formula	symmetry	case	theory	IP [eV]
GaAl2P2As	No. 156	(11-20) surface plane, 7.8 Å thick	optB88-vdW	5.69